tetragonal C3 Ge1 Pb4 (P-4m2, No. 115), +1.5% (001) biaxial strain | PBEsol | mean in-plane stress, positive in tension 1.423 GPa
MnP-type NiGe, ε = -2.25% along [100], all other strain components zero | PBEsol | theoretical band gap 0.0 eV
monoclinic Cr1 Hf3 N7 Nb3 (Cm, No. 8), -0.75% (010) biaxial strain | SevenNet-0 (machine-learned potential) | volume 11 Å³/atom
SnSiC2 (P63mc), -0.75% uniaxial strain along [11-20] | SevenNet-l3i5 (machine-learned potential) | volume 13 Å³/atom
wurtzite ZnS (P63mc), -0.5% uniaxial strain along [0001] | PET-OMAD-S (machine-learned potential) | energy relative to the unstrained cell 0.195 meV/atom | uniaxial stress, positive in tension -0.639 GPa
monoclinic Ge1 O4 Si1 (P2_1, No. 4) | r2SCAN (remark: doubtful: it includes the strain energy of another functional's geometry) | formation energy -2.4 eV/atom
HfMoO4F2 (Pmmm) | RPBE | volume 16 Å³/atom
B1 HfN | rev-vdW-DF2 (remark: without LO-TO splitting) | highest zone-center phonon 502 cm-1